Simulation summary

With HSE, we obtain for Cu₃Te₆BrCl₂ (space group P1) (cell parameters taken from Au₃Te₆BrCl₂) a density of electronic states g(E) within roughly 0.4 eV on either side of the Fermi level of 0.205 states/eV per atom. Calculations on Mo3Ir2Ni (space group P-6m2) with HSE yield an atomic volume of 14 Å^3/atom. Calculations on Cd3Hg2S5 (space group Imm2) with evGW@r2SCAN yield a calculated direct band gap of 1.164 eV. Calculations on LiSr₂AuO₄ (space group P4/mmm) with r²SCAN yield an atomic volume of 14 Å^3/atom.